MnSn3Te4 (Pm-3m) by SevenNet-0 (machine-learned potential) (remark: not the ground state) → lowest q = 0 optical phonon frequency ν_opt (minus sign if imaginary) -81.96 1/cm